DFT (r2SCAN) gives Zn11Tb3 (space group Immm, No. 71) a real dielectric function ε1(633 nm) of -9.0 and an imaginary part of the dielectric constant at a wavelength of 633 nm of 21. DFT (r2SCAN) gives CrLa3S6 (space group Pnnm, No. 58) a V/N of 22.7 Å3/atom.